Simulation summary

Task: estimate the DFT-LDA result for a neutral phosphorus vacancy (V_P) (site 2 of 6) in In3GaAl2P6 [Cm] (36-atom cell).
Answer: calculated largest energy gap near the Fermi level 0.711 eV and calculated E_LUMO − E_HOMO 0.000 eV

Task: estimate the r²SCAN result for SrMgAg [Fmmm].
Answer: density of states N(E) averaged over approximately EF ± 0.4 eV 0.571 states/eV per atom

Q: What does HSE give for the (010) surface of Y6CSe5 [C2/m] (5.9 Å film)?
A: The calculated VBM–CBM gap is 0.0 eV.

Task: estimate the r²SCAN+SOC result for a neutral iridium antisite on the magnesium site (Ir_Mg) in MgNb2Ir3 [P4/mmm] (24-atom cell, from the pure elements).
Answer: formation energy 2.1 eV